Formula	Symmetry	Functional	Largest longitudinal component of the piezoelectric stress tensor in any direction [C m⁻²]	Largest longitudinal piezoelectric modulus d [pC/N]	Largest shear piezoelectric modulus d [pC/N]	Magnitude of the hydrostatic piezoelectric coefficient d<sub>h</sub> [pC/N]	Maximum g<sub>33</sub> over all directions [mV m/N]	Highest thickness coupling coefficient k_t² [%]
Ag<sub>2</sub>GeTe<sub>2</sub>S	Cmc2<sub>1</sub>, No. 36	r2SCAN+rVV10 and r2SCAN	0.38	6.0	10.4	4.3	38.7	1.2